Computed values

1. sulvanite Cu₃NbTe₄ (P4̄3m): r²SCAN r2SCAN-calculated ε_inf 8.96
2. Mg₃RuI₈ (P6₃mc): r²SCAN r2SCAN-calculated ε_inf 4.90